hexagonal V4AuSiC2 (space group No. 187) | SevenNet-l3i5 (machine-learned potential) (remark: without LO-TO splitting) | top optical phonon: 594 cm⁻¹
trigonal silver aluminium sulfide (AgAlS2) (space group No. 156) | DFT-LDA | calculated widest gap near the Fermi level: 1.599 eV | calculated gap between filled and empty levels: 1.599 eV [measured: AgAlS2 (chalcopyrite, I-42d): band gap 3.13 eV]
cubic YPdNiIn(110) slab (space group No. 216), 4.6 Å thin film | GGA-PBEsol | work function: 3.24 eV
orthorhombic nickel germanide(010) slab, 6.9 Å thin film | DFT-LDA | calculated band gap: 0.00 eV
tetragonal Ba2Y2Bi2S(100) slab (space group No. 139), 10.3 Å thin film | rev-vdW-DF2 (remark: doubtful: it includes the strain energy of another functional's geometry) | surface energy: 0.66 J/m²
auricupride (AuCu3), Co at the Au position, 1 out of 8 | GAM | density of states within about 0.4 eV of the Fermi level: 0.355 states/eV per atom | spin polarisation near the Fermi level: -19.57 % | largest spin moment on one atom: 1.700 μB
Ir2Pt, slab cut parallel to the (010) plane, approximately 12 Å thick, with Co on the outermost Ir sites | HSEsol | density of states within about 0.2 eV of the Fermi level: 0.665 states/eV per atom | spin polarisation near the Fermi level: 6.53 % | largest spin moment on one atom: 2.520 μB
tetragonal Sc5CoAg4(101) slab (space group No. 123), 9.6 Å thin film | GGA-PBEsol | surface energy: 1.47 J/m²
tetragonal Sn4GeTe5(100) slab (space group No. 79), 4.9 Å thin film | DFT-LDA | ionization potential: 4.65 eV
Y4Zr3O12 (space group R-3) | HSE06 hybrid DFT | volume: 12.9 Å³ per atom
orthorhombic ScZrGe4(010) slab (space group No. 38), 7.6 Å thin film | r2SCAN meta-GGA | work function: 4.41 eV
tetragonal Hg2SeTe(110) slab (space group No. 122), 9.0 Å thin film | rSCAN | electron affinity: 4.49 eV
orthorhombic YZn4Ga (space group No. 65) | r2SCAN meta-GGA | volume: 16.8 Å³ per atom
tetragonal BaLaO (space group No. 129), C at the O position, 1 out of 8 | GGA-PBEsol (remark: doubtful: it relaxed to a cell whose proportions differ from the given one's by over 8%) | substitution energy: 5.83 eV
Ag4Zn (space group C2/m), (001) surface, 9.0 Å film | r2SCAN meta-GGA (remark: doubtful) | density of states within about 0.2 eV of the Fermi level: 0.288 states/eV per atom
Ce2N2Se (space group P-3m1) | HSE06 hybrid DFT | energy of formation: -1.92 eV per atom
tetragonal NbTaGe2Sb2 (space group No. 99) | r2SCAN meta-GGA | volume: 19.1 Å³ per atom
tetragonal Pt5CdP (space group No. 123), Al at the Cd position, 1 out of 4 | optB88-vdW | density of states within about 0.4 eV of the Fermi level: 0.387 states/eV per atom
tetragonal AuSnBi2 (space group No. 129), Mn at the Bi position (5-fold site), 1 out of 16 | r2SCAN+rVV10 | density of states within about 0.4 eV of the Fermi level: 0.508 states/eV per atom | spin polarisation near the Fermi level: -2.26 % | net spin moment of the cell: 3.863 μB | largest spin moment on one atom: 4.312 μB
hexagonal ScRuIn (space group No. 189) | PET-MAD-S 1.6 (machine-learned potential) | volume: 18.8 Å³ per atom
rhombohedral Co3Ga2Al2 (space group No. 166) | SOGGA | density of states within about 0.2 eV of the Fermi level: 0.700 states/eV per atom
tetragonal AuAg2 (space group No. 139), neutral Au vacancy defect, simulation box of 27 atoms | GGA-PBEsol | density of states within about 0.4 eV of the Fermi level: 0.251 states/eV per atom
tetragonal Ta2Nb (space group No. 139), neutral Nb vacancy defect, supercell of 27 atoms, under niobium-rich conditions | GGA-PBEsol | defect formation energy: 3.27 eV
trigonal InGa2AlP4(11-20) slab (space group No. 156), 3.9 Å thin film | r2SCAN meta-GGA | electron affinity: 3.70 eV